{"compound": "Pb4ZrTi3O12", "space_group": "I4mm", "method": "r²SCAN", "ordinary refractive index": 2.456, "refractive index for light polarized along the c axis": 2.389}
{"compound": "Cd2HgMgSe4", "space_group": "I-42m", "method": "r2SCAN and r2SCAN+rVV10", "ordinary refractive index": 2.545, "refractive index for light polarized along the c axis": 2.556}
{"compound": "HgMgSeS", "space_group": "R3m", "method": "r²SCAN", "ordinary refractive index": 2.632, "refractive index for light polarized along the c axis": 2.438}
{"compound": "GaLaSe2", "space_group": "Pm", "method": "r2SCAN and r2SCAN+rVV10", "index of refraction (polarization at polar angle 41° from z, azimuth 0° from x)": 3.260, "index of refraction (polarization at polar angle 49° from z, azimuth 180° from x)": 3.300, "n (E ∥ b)": 3.676}
{"compound": "ordered CdTe0.5S0.5", "space_group": "I-42d", "method": "r2SCAN and r2SCAN+rVV10", "ordinary refractive index": 2.564, "refractive index for light polarized along the c axis": 2.583}
{"compound": "Li4ZnN6H12", "space_group": "C2221", "method": "r²SCAN", "na": 1.622, "n (E ∥ b)": 1.686, "refractive index for light polarized along the c axis": 1.623}
{"compound": "LiC5H3O4N2·H2O", "space_group": "P1", "method": "r2SCAN and r2SCAN+rVV10", "index of refraction (polarization at polar angle 69° from z, azimuth −50° from x)": 1.423, "index of refraction (polarization at polar angle 52° from z, azimuth −158° from x)": 1.718, "index of refraction (polarization at polar angle 45° from z, azimuth 61° from x)": 1.762}
{"compound": "BeCN2", "space_group": "I-4m2", "method": "r²SCAN", "ordinary refractive index": 1.627, "refractive index for light polarized along the c axis": 2.277}
{"compound": "BaLa2S4", "space_group": "I-42d", "method": "r²SCAN", "ordinary refractive index": 2.573, "refractive index for light polarized along the c axis": 2.546}
{"compound": "CdAg2SiTe3S", "space_group": "Cm", "method": "r2SCAN and r2SCAN+rVV10", "index of refraction (polarization at polar angle 72° from z, azimuth 180° from x)": 2.800, "n (E ∥ b)": 2.945, "index of refraction (polarization at polar angle 18° from z, azimuth 0° from x)": 2.950}
{"compound": "Sr2MgAs2", "space_group": "Cmc21", "method": "r²SCAN", "na": 2.742, "n (E ∥ b)": 2.693, "refractive index for light polarized along the c axis": 2.741}
{"compound": "silver tricyanomethanide (AgC4N3)", "space_group": "Ima2", "method": "r2SCAN and r2SCAN+rVV10", "na": 1.975, "n (E ∥ b)": 1.627, "refractive index for light polarized along the c axis": 1.897}